fluorine-terminated silicon (111) with one Si-F bond per top-layer atom, etch step (*Si)2SiF2 + H2O(g) → (*Si)SiF2(OH) + *SiH (H2O breaking the Si-Si back bond; once the site has reacted with 1 F2), computational cell spanning 1.15 nm² in the surface plane by rev-vdW-DF2//r²SCAN+rVV10 (remark: not checked against measurements; an adsorbed atom starts beneath the surface) → binding energy of the reactant to the surface (negative if bound) -0.31 eV, ΔE_rxn (separated reactants → product, best site found) -0.84 eV
unpassivated surface of amorphous InGaZnO4, etch step CH2F2(g) → CH2F (on 1 O) + F (on 2 Zn) (CH2F2 breaking its C-F bond), computational cell spanning 1.16 nm² in the surface plane by rev-vdW-DF2//r²SCAN+rVV10 (remark: not checked against measurements; one patch of a glass that a learned potential made) → binding energy of the reactant to the surface (negative if bound) -0.67 eV, product energy minus the sum of the isolated reactant energies -1.47 eV
hydroxylated monoclinic HfO2(-111) with 2.3 terminal and 2.3 bridging OH/nm², reaction O-H* + Hf(NEt2)4 → O-Hf(NEt2)3* + HNEt2 (first ligand exchange), cell cross-section 1.31 nm² parallel to the surface by r²SCAN+rVV10 (remark: not checked against measurements) → binding energy before reaction (negative if bound) -2.07 eV, reaction energy after desorption of the gaseous product, relative to the separated reactants -2.61 eV, reaction energy at the most stable site found, from separated reactants to separated products -3.01 eV, reaction energy to the adsorbed product state, referenced to the separated reactants, before desorption -2.27 eV
clean 2×2-reconstructed AlN(0001) with aluminum adatoms, reaction NH3(g) → NH2* + H* (dissociative adsorption; NH2 goes to the Al rest atom and H to the Al adatom) at an adatom and the nearest rest atom (bare Al and bare Al), calculated in a cell of 1.00 square nanometers by rev-vdW-DF2//r²SCAN+rVV10 (remark: not checked against measurements) → initial-state adsorption energy ΔE_ads (negative if energetically favourable) -1.94 eV, E_rxn of the product vs. separated reactants -1.96 eV